Calculations on the gas-phase protolysis RhCl3 + HBr → RhBrCl2 + HCl with ωB97X-D3(BJ) (remark: a ground state's spin is unsure) yield a r(Rh–Cl) of the reacting bond in the first reactant of 2.16 angstrom, a Rh–Cl Mayer bond order in the first reactant (reacting bond) of 1.09 and a Hirshfeld charge of Rh in the first reactant of 0.47 e.